Simulation summary

Compound & Space group & Case & Functional & Remark & Result \\
\hline
O3PdSr & C2/m & +2% biaxial strain parallel to (010) & DFT (PBEsol) & without LO-TO splitting & highest optical phonon frequency at Γ 603 cm^-1 \\
AgCu3 & Cmmm & - & DFT (r2SCAN) & - & density 9.525 g cm⁻³; average nearest-neighbour interatomic distance 2.631 Å; lattice constant a 5.296 Å; lattice parameter b 7.367 Å; lattice constant c 2.667 Å; average Ag-site bond length (12 nearest neighbors) 2.640 Å \\
BClMg2N2 & C2/c & cell parameters taken from Mg2BN2Br & DFT (r2SCAN) & - & min. optical phonon freq. at Γ (imag. as negative) 69.36 cm^-1 \\
Ge3S2Se3Sn2 & R3m & - & MACE-MPA-0 (machine-learned potential) & - & ΔEf -0.28 eV per atom \\
B2 CoGa & Pm-3m & +2% [001] uniaxial strain & hybrid DFT (HSE06) & without LO-TO splitting & highest optical phonon frequency at Γ 239 cm^-1 \\
MgVN2 & R-3m & - & PET-OMAD-S (machine-learned potential) & - & GH 162.2 GPa; E_VRH 395.6 GPa; elastic constant C11 470.2 GPa; elastic constant C12 101.3 GPa; elastic constant C13 127.1 GPa; elastic constant C33 463.4 GPa \\
CMo2N2Nb2 & Imm2 & - & SevenNet-0 (machine-learned potential) & - & min. optical phonon freq. at Γ (imag. as negative) -34.12 cm^-1 \\
disilicon carbide & I-4m2 & - & DFT (PBEsol) & - & ρλ along the c-axis 86.99 10⁻¹⁶ Ω m² \\
cuprous aluminum tetrachloride & C2 & - & r²SCAN+D3(BJ) & - & average ε∞ 3.003; directionally averaged long-wavelength refractive index 1.733 \\
Ba3OS4Ti & R3m & - & DFT (PBEsol) & - & electron band mass 0.94 m0 \\
MgS2Se2Te2Zn5 & C2 & - & DFT (PBEsol) & - & bulk modulus K 60 GPa \\
N2NbV & Pmm2 & - & DFT (PBEsol) & - & polycrystalline longitudinal sound velocity 9.410 km/s; transverse sound velocity vt of the polycrystalline aggregate 5.692 km/s; Debye temperature from elastic wave velocities 882.9 K \\
Ga3Ru2Y & P6/mmm & - & MS2 & - & ΔEf -0.47 eV per atom \\
ordered ZrS1.5Se0.5 & C2/m & - & PET-MAD-S 1.6+D3(BJ) (machine-learned potential) & without LO-TO splitting & highest optical phonon frequency at Γ 328 cm^-1 \\
CsScMnCl6 & P312 & - & DFT-LDA & - & largest local spin magnetic moment μ_spin 4.295 Bohr magnetons \\
Mg3RhGa2 & Immm & - & DFT (r2SCAN) & - & average DOS within approximately ±0.2 eV of the Fermi level 0.433 states/eV per atom \\